DFT results

r²SCAN run on TiNbMnCo (F-43m) finished: total magnetic moment per atom = 0.28 μB per atom
r2SCAN+U run on Na3MoF6 (P21/c) finished: total magnetic moment per atom = 0.30 μB per atom